Compound & Symmetry & System & Functional & Result \\
\hline
MoFeIr2 & P4/mmm & - & PBEsol & DOS near E$_{F}$ (about ±0.2 eV) 0.754 states/eV per atom; mean Fermi velocity ⟨v$_{F}$⟩ 4.044 10⁵ m/s; G$_{VRH}$ 212.7 GPa; Hill Young's modulus E$_{H}$ 529.5 GPa; c$_{11}$ 553.8 GPa; c$_{12}$ 248.0 GPa \\
GaHfB$_{4}$ & Immm, orthorhombic & - & v2-sregTM & DOS near E$_{F}$ (about ±0.2 eV) 0.188 states/eV per atom \\
Nb$_{2}$SiC & P6$_{3}$/mmc, hexagonal & +1% isotropic strain within the (0001) plane & revTPSS & DOS near E$_{F}$ (about ±0.2 eV) 0.338 states/eV per atom \\
AgCu & P4/mmm & - & v2-sregTM & DOS near E$_{F}$ (about ±0.2 eV) 0.282 states/eV per atom \\
PbV$_{4}$SiN$_{2}$ & P2/m, monoclinic & - & PBEsol & DOS near E$_{F}$ (about ±0.2 eV) 0.904 states/eV per atom; G$_{VRH}$ 46.53 GPa; Hill Young's modulus E$_{H}$ 128.5 GPa; ν$_{H}$ 0.381; isotropic aggregate V$_{P}$ 5.558 km s⁻¹; v$_{t}$ (polycrystal) 2.437 km s⁻¹ \\
Mo$_{2}$V & I4/mmm, tetragonal & - & r²SCAN & DOS near E$_{F}$ (about ±0.2 eV) 0.486 states/eV per atom; mean Fermi velocity ⟨v$_{F}$⟩ 6.881 10⁵ m/s \\
PbSiGe$_{2}$ & Pmm2, orthorhombic & -0.75% isotropic strain within the (001) plane & r²SCAN & DOS near E$_{F}$ (about ±0.2 eV) 0.071 states/eV per atom; total energy per atom referenced to zero strain 0.992 meV per atom; mean in-plane stress σ$_{∥}$ (positive = tensile) -0.794 GPa \\
Pt$_{3}$Ta & Pm$\bar{3}$m, cubic & - & mBEEF & DOS near E$_{F}$ (about ±0.2 eV) 1.139 states/eV per atom; mean Fermi velocity ⟨v$_{F}$⟩ 2.763 10⁵ m/s \\
CaZn2Si2 & I4/mmm & - & r²SCAN & DOS near E$_{F}$ (about ±0.2 eV) 0.171 states/eV per atom \\
Ti3MoCN & Amm2 & - & vdW-DF2 & DOS near E$_{F}$ (about ±0.2 eV) 0.537 states/eV per atom \\
Np2Rh2In & P4/mbm & - & WC+SOC & DOS near E$_{F}$ (about ±0.2 eV) 2.291 states/eV per atom; maximum local spin moment 2.706 μB \\
CoRhCaP$_{2}$ & I$\bar{4}$m2, tetragonal & +0.75% isotropic strain within the (100) plane & N12 & DOS near E$_{F}$ (about ±0.2 eV) 0.636 states/eV per atom; spin polarization P close to the Fermi level 13.52 %; maximum local spin moment 0.478 μB \\
ZnSb$_{2}$ & P$\bar{3}$m1, trigonal & cell parameters taken from CdSb$_{2}$ & r²SCAN & DOS near E$_{F}$ (about ±0.2 eV) 0.385 states/eV per atom; mean Fermi velocity ⟨v$_{F}$⟩ 8.863 10⁵ m/s \\
BaNbSb2 & R-3m & - & LAK & DOS near E$_{F}$ (about ±0.2 eV) 0.692 states/eV per atom; mean Fermi velocity ⟨v$_{F}$⟩ 3.152 10⁵ m/s \\
Pt$_{2}$Te$_{3}$ & R$\bar{3}$m, rhombohedral & - & HSE12s & DOS near E$_{F}$ (about ±0.2 eV) 0.206 states/eV per atom \\
Ga$_{4}$Pt$_{5}$Mn & P4/mmm, tetragonal & - & r²SCAN & DOS near E$_{F}$ (about ±0.2 eV) 0.300 states/eV per atom; spin polarization P close to the Fermi level 0.04 %; maximum local spin moment 4.124 μB \\
NbTaGe & P$\bar{6}$2m, hexagonal & - & r²SCAN & DOS near E$_{F}$ (about ±0.2 eV) 0.893 states/eV per atom \\
SrCu2Ga2 & P4/nmm & - & PBEsol+U & DOS near E$_{F}$ (about ±0.2 eV) 0.487 states/eV per atom \\
Pd$_{6}$ZrLa & P4/mmm, tetragonal & under uniaxial strain of +1.5% in the [100] direction & r²SCAN & DOS near E$_{F}$ (about ±0.2 eV) 0.184 states/eV per atom; total energy per atom referenced to zero strain 1.938 meV per atom; uniaxial stress (tension positive) 2.386 GPa \\
Ta$_{2}$PdTe$_{5}$Se & Cm, monoclinic & - & rVV10 & DOS near E$_{F}$ (about ±0.2 eV) 0.241 states/eV per atom \\
Sn$_{2}$PdCa & Cmcm, orthorhombic & - & HSE06 & DOS near E$_{F}$ (about ±0.2 eV) 0.324 states/eV per atom \\
Co$_{2}$CrGe & P4/mmm, tetragonal & +1.6% isotropic strain within the (110) plane & PBEsol & DOS near E$_{F}$ (about ±0.2 eV) 0.531 states/eV per atom; mean Fermi velocity ⟨v$_{F}$⟩ 2.250 10⁵ m/s; spin polarization P close to the Fermi level 85.02 %; maximum local spin moment 1.962 μB; total energy per atom referenced to zero strain 4.581 meV per atom; mean in-plane stress σ$_{∥}$ (positive = tensile) 4.137 GPa \\
Pt$_{5}$Os$_{4}$ & I4/mmm, tetragonal & - & r2SCAN+rVV10 & DOS near E$_{F}$ (about ±0.2 eV) 0.901 states/eV per atom \\
Y3NiZn2Al3 & P-62m & -2% uniaxial strain along [0001] & vdW-DF2 & DOS near E$_{F}$ (about ±0.2 eV) 0.671 states/eV per atom; total energy per atom referenced to zero strain 1.117 meV per atom; uniaxial stress (tension positive) -0.761 GPa \\